Calculated properties

Compound	Symmetry	Case	Functional	Remark	Result
Al2O3 on InP(001) (In-term.)	-	O atom (bonded to 4 Al at 1.77 to 2.28 Å; 4.8 Å into the amorphous Al2O3 from the interface) in a stack	r2SCAN ΔSCF on HSE06 geometries	atoms' shifts narrowly missed their lab check; one small model of the interface	EB − ⟨EB⟩ for O 1s (average taken inside the amorphous Al2O3) -0.37 eV
gaseous Cl2	-	name: chlorine	r2SCAN-D4//ωB97X-D3(BJ)	this method's mean absolute error is over its lab check's limit	vertical ionisation energy (VIE) 11.28 eV; EA_adiab 2.71 eV
bixbyite In2O3	-	B at an interstitial site, in the lowest-energy configuration along its migration path	HSE06 hybrid DFT	a rival form or path lies close; not checked against measurements	charge-state +3 relaxation volume, Fermi level pinned to the valence band edge 15.6 Å³; relaxation volume at charge +3, Fermi level at the bottom of the conduction band 33.4 Å³
Pca2₁ ZrO2 with 6.25% Si on the cation sites	-	(111)-oriented film at 0% epitaxial strain, biaxial, one Zr30Si2O64 special quasirandom structure, uniform switching in which polar layers become spacers and vice versa	r2SCAN+rVV10	not checked against measurements	activation barrier for ferroelectric switching 14.0 meV per formula unit; total energy change on polarization reversal with the dopant configuration frozen 0.0 meV per formula unit; Ps along c (ΔP/2) 40.5 μC cm⁻²; out-of-plane Ps 23.7 μC cm⁻²
O at the Σ13 symmetric tilt grain boundary of bcc Mo with boundary plane (431) and tilt axis [-111]	-	replacing Mo at the most compressed boundary site, coverage of one solute atom per 1.01 nm²	r2SCAN meta-GGA	this method missed its lab check; the solute relaxes over 1 Å off that site	energy of the segregated solute minus that of the solute on an interstitial site in bulk Mo -1.67 eV
amorphous TiO2 film surface with an areal OH density of 4.1/nm²	-	full inhibitor layer of acetylacetone (enol) (bound by Hacac + OH* → C5H7O2* + H2O), A = 1.46 nm², θ = 2.0 molecules nm⁻²	rev-vdW-DF2//r2SCAN+rVV10	r2SCAN+rVV10 missed its lab check on layers' densities and losses; one patch of a glass that a learned potential made; sensitive to the site	mean reaction energy, ΔE_rxn, per molecule -0.46 eV; reaction energy for refilling the vacancy left by the most weakly bound molecule 0.02 eV
Cl-for-O substitution in amorphous Ga-Zn oxide with 1 Ga to every 5 Zn	-	O site initially coordinated by four Zn (1.82, 2.05, 2.12, 2.18 Å), Fermi level at the CBM, chemical potentials from ½Cl2 and ½O2	HSE06 (relaxed in HSE06)	a learned potential made the glass; not checked against measurements; one site in one model	E_f (q = +1) 1.28 eV
reaction TiCl3(NH2)(g) → TiCl2(NH2)(g) + Cl(g)	-	-	B2GP-PLYP-D3(BJ)//ωB97X-D3(BJ)	not checked against measurements	bond dissociation energy D_0 4.13 eV
surface reaction TiBr2(a) → TiBr(a) + Br(a) on the Si termination of TiSi(210) (unit cell axes b < c < a)	-	-	harmonic transition-state theory on rev-vdW-DF2	this method missed its lab check on barriers; the saddle has no imaginary mode on a rigid slab	log10 kf(200 °C) in s⁻¹ 2.0; log10 kf(300 °C) in s⁻¹ 3.9; log10 kf(400 °C) in s⁻¹ 5.2; lg(k_rev/s⁻¹) at 300 °C, site-normalised, unit coverages 12.7
orthorhombic Pt1 Sc1 Si1	Pnma, #62	crystal structure from r2SCAN, cell edges b, a, c in order of increasing length	DFT (PBEsol)	-	ρ₀λ product along a (constant mean free path approximation) 22.7 ×10⁻¹⁶ Ω m²; ρ₀λ product along b (constant mean free path approximation) 10.3 ×10⁻¹⁶ Ω m²; ρ₀λ product along c (constant mean free path approximation) 29.5 ×10⁻¹⁶ Ω m²; ρλ (constant λ, from direction-averaged σ) 17.2 ×10⁻¹⁶ Ω m²
the reaction N2H4* → 2 NH2* on Rh(111) precovered with 3.0 CH2CHCH2 per nm²	-	1.01 nm² cell	r2SCAN+rVV10//rev-vdW-DF2	the same calculation in rev-vdW-DF2 missed its lab check on clean surfaces' barriers; any barrier to entering the layer is left out; the slab's lower magnetic state isn't used	TS energy vs. gas-phase reactant -0.82 eV
the gas-phase reaction La(SiH3)3 → La(SiH3)2 + SiH3	-	-	a collision-limit estimate on CCSD(T)//PBE0-D3(BJ)	not checked against measurements	log10 k∞ (s⁻¹), upper bound, 200 °C -8.0; log10 k∞ (s⁻¹), upper bound, 300 °C -3.6; log10 k∞ (s⁻¹), upper bound, 400 °C -0.6